Task: estimate the HSE06 (relaxed in HSE06) result for nitrogen incorporated in place of oxygen in an amorphous In-Zn-O network (In-to-Zn ratio of 1 to 3) (O site, first-shell Zn at 1.92, 1.96, 1.99 and 2.02 Å in the undefected cell) (remark: a learned potential made the glass; not checked against measurements, and a related check on crystals missed; one site in one model).
Answer: effective correlation energy U -0.22 eV

Task: estimate the DFT-r2SCAN result for N on O's site in amorphous In-Ga-Zn oxide (In:Ga:Zn = 1:1:2) (at an O site originally bonded to Zn at 1.92 Å, Zn at 1.95 Å, In at 2.11 Å) (remark: a learned potential made the glass; not checked against measurements, and a related check on crystals missed; a single hole may be bound too weakly; one site in one model; includes a lasting rearrangement of the glass).
Answer: effective correlation energy U -0.26 eV

Q: What does HSE06 (relaxed in HSE06) give for a single N-for-O substitution in a low-density model of amorphous InGaZnO4 at 4.75 g/cm³ (where the host O had one 1.81 Å bond to Ga and two bonds to In of 2.05 and 2.21 Å) (remark: a learned potential made the glass; not checked against measurements, and a related check on crystals missed; one site in one model; may include the glass's own relaxation)?
A: The effective correlation energy U is 0.70 eV.

Q: What does TASK give for interstitial H near the interface of SiO2 on Si0.5Ge0.5(001) strained to Si (site 8.4 Å into the Si0.5Ge0.5 layer from interface 1, +1 charge state bonded to 1 Ge + 1 Si, -1 charge state bonded to 1 Si) (remark: one site in one model; the same calculation in HSE06 missed its lab check)?
A: The effective correlation energy U (charge 0) is -0.46 eV.

Task: estimate the DFT-HSE06 result for an unsaturated bond on a Ga atom bonded to three As atoms, close to the interface of Al2O3 on In0.5Ga0.5As(110) (depth 1.1 Å in In0.5Ga0.5As from interface 1, upper In0.5Ga0.5As(110)/Al2O3 interface) (remark: one site in one model; a charge may be bound only by the small cell; this method failed its lab check on Si and SiC).
Answer: effective correlation energy U (charge 0) -0.19 eV

Task: estimate the DFT-r2SCAN result for a Si-centred dangling bond with C₃ back-bonds near the nitrogen-incorporated SiO2/4H-SiC polar-face interfaces (0.7 Å into the 4H-SiC from interface 1, the Si face, (0001), of 4H-SiC against nitrided SiO2) (remark: one site in one model; the same calculation in HSE06 failed its lab check).
Answer: effective correlation energy U (charge 0) 1.37 eV

Q: What does HISS give for V_Si near the SiO2/Si0.75Ge0.25(110) interface (Si0.75Ge0.25 pseudomorphic to Si) (at a depth of 4.5 Å in the Si0.75Ge0.25 from interface 2, with 1 Ge + 3 Si as nearest neighbors) (remark: one site in one model; a nearby site is lower; a lower state of another sort isn't counted; a broken-symmetry spin state; the same calculation in HSE06 missed its lab check)?
A: The effective correlation energy U (charge -1) is 0.41 eV.

Task: estimate the DFT-HSE06 result for hydrogen interstitial near the heterointerface of an amorphous Al2O3 film on amorphous SiO2 (d = 0.3 Å from interface 2 into a-SiO2, bonding: 1 O (q = +1), 1 Al (q = -1)) (remark: one site in one model; a lower state of another sort isn't counted; the H stays a proton, with its electrons on the stack's own atoms; its depth differs with its charge; this method missed its lab check).
Answer: effective correlation energy U (charge 0) -2.73 eV

Q: What does DFT-r2SCAN give for a missing N atom near the SiO2-on-Si3N4 interface (at a depth of 3.1 Å in amorphous Si3N4 from interface 1, 3-fold coordinated by Si) (remark: one site in one model; a nearby site is lower; a lower state of another sort isn't counted; the same calculation in HSE06 missed its lab check)?
A: The effective correlation energy U (charge -1) is 1.31 eV.

Task: estimate the TASK result for a regular Hf atom (as a self-trapping site) near the interface of amorphous HfO2 on amorphous SiO2 (at a depth of 1.7 Å in amorphous HfO2 from interface 1, 6-fold coordinated by O) (remark: one site in one model; the same calculation in HSE06 missed its lab check).
Answer: effective correlation energy U (charge -1) 0.22 eV

Task: estimate the r2SCAN+rVV10 result for a onefold-coordinated O atom bonded to a single Hf near the interface of amorphous HfO2 on monolayer WSe2 (within non-crystalline HfO2, 1.3 Å from interface no. 1) (remark: one site in one model; the same calculation in HSE06 missed its lab check).
Answer: effective correlation energy U (charge 0) -0.50 eV

Q: What does HSE06 (relaxed in HSE06) give for an interstitial O2 molecule in amorphous In-Zn oxide (In:Zn = 1:2) (at a site beside a void where it rests at charge 0 as a triplet O2 molecule, with O bonded to In at 2.62 Å, and O bonded to no metal) (remark: a learned potential made the glass; not checked against measurements, and a related check on crystals missed; one site in one model)?
A: The effective correlation energy U is 0.30 eV.

Task: estimate the HSE06 (relaxed in HSE06) result for O_i in a-In2O3 (avg. over sites) (remark: a learned potential made the glass; not checked against measurements, and a related check on crystals missed).
Answer: effective correlation energy U -0.73 eV

Task: estimate the DFT-HSE06 result for a peroxide-type STH defect (q = +2) in a-InGaZnO (In/Ga/Zn = 3/1/2) (within a few Å of an O site at the valence band maximum, originally coordinated to one Ga (1.97 Å) and three Zn (1.97, 2.01, 2.03 Å)) (remark: a learned potential made the glass; not checked against measurements, and a related check on crystals missed; a single hole may be bound too weakly; one site in one model).
Answer: effective correlation energy U -0.59 eV

Q: What does DFT-HSE06 give for a-InGaZnO (In:Ga:Zn = 2:1:2) with one O atom replaced by N (site: O, original bonds: O–Ga 1.82 Å, O–Ga 1.85 Å, O–Zn 1.98 Å) (remark: a learned potential made the glass; not checked against measurements, and a related check on crystals missed; a single hole may be bound too weakly; one site in one model)?
A: The effective correlation energy U is 0.05 eV.

Task: estimate the DFT-r2SCAN result for a-InGaZnO (In:Ga:Zn = 3:2:1) with one O atom replaced by N (oxygen position formerly bound to one gallium (1.97 Å) and three indium atoms (2.12, 2.19, 2.22 Å)) (remark: a learned potential made the glass; not checked against measurements, and a related check on crystals missed; a single hole may be bound too weakly; one site in one model).
Answer: effective correlation energy U 0.90 eV

Task: estimate the DD-PBE0 result for interstitial O in amorphous In-Zn oxide (In:Zn = 1:1) (at a site where it rests at charge 0 as a peroxide ion, with O bonded to In at 2.16 Å, In at 2.16 Å, and O bonded to Zn at 2.01 Å, In at 2.23 Å) (remark: a learned potential made the glass; not checked against measurements, and a related check on crystals missed; a single hole may be bound too weakly; one site in one model).
Answer: effective correlation energy U -1.29 eV

Task: estimate the DFT-r2SCAN result for a Si vacancy near the interface of SiO2 on Si(001) under 1.5% biaxial tension (7.6 Å into the Si from interface 1, Si coordination 4) (remark: one site in one model; the defect moves or rebonds away from this site; the same calculation in HSE06 missed its lab check).
Answer: effective correlation energy U (charge -1) 0.46 eV and effective correlation energy U (charge -2) 0.71 eV

Task: estimate the HSE06 (relaxed in HSE06) result for N on O's site in amorphous In-Ga-Zn oxide (In:Ga:Zn = 1:3:2) (at an O site originally bonded to Ga at 1.85 Å, Ga at 1.87 Å, Ga at 1.89 Å) (remark: a learned potential made the glass; not checked against measurements, and a related check on crystals missed; one site in one model).
Answer: effective correlation energy U -0.05 eV

Task: estimate the TASK result for the •Ga≡N3 defect near the interface of SiO2 on polar-face GaN (at a depth of 0.7 Å in GaN, measured from interface 1 between its Ga face (0001) and SiO2) (remark: one site in one model; the same calculation in HSE06 failed its lab check on Si and SiC).
Answer: effective correlation energy U (charge 0) 1.09 eV

Q: What does DFT-r2SCAN give for V_O near the interfaces of a Hf0.5Zr0.5O2/SiO2 bilayer on Si(001) (1.8 Å into the amorphous Hf0.5Zr0.5O2 from interface 3, the second interface of SiO2 with Hf0.5Zr0.5O2, at a site bonded to 1 Hf + 1 Si) (remark: one site in one model; not converged with the cell's size; a lower structure may be missing; the same calculation in HSE06 missed its lab check)?
A: The effective correlation energy U (charge +1) is -2.45 eV.

Task: estimate the DFT-r2SCAN result for O_i in a-In-Ga-Zn-O (In:Ga:Zn = 1:2:1) (peroxide configuration when the defect charge is 0, one O coordinated by Zn (2.03 Å) and In (2.17 Å), the other by three In (2.18, 2.25, 2.52 Å)) (remark: a learned potential made the glass; not checked against measurements, and a related check on crystals missed; a single hole may be bound too weakly; one site in one model).
Answer: effective correlation energy U -0.18 eV

Q: What does DFT-r2SCAN give for an O vacancy near the interface of amorphous HfO2 on amorphous InGaZnO4 (2.7 Å into the amorphous InGaZnO4 from interface 1, at a site bonded to 1 Ga + 1 In + 1 Zn) (remark: one site in one model; a lower structure may be missing; the same calculation in HSE06 missed its lab check)?
A: The effective correlation energy U (charge +1) is -0.47 eV.

Task: estimate the DD-PBE0 result for an interstitial O2 molecule in amorphous In-Ga oxide (In:Ga = 1:5) (at a site beside a void where it rests at charge 0 as a triplet O2 molecule, with O bonded to no metal, and O bonded to no metal) (remark: a learned potential made the glass; not checked against measurements, and a related check on crystals missed; one site in one model; includes a lasting rearrangement of the glass).
Answer: effective correlation energy U 0.39 eV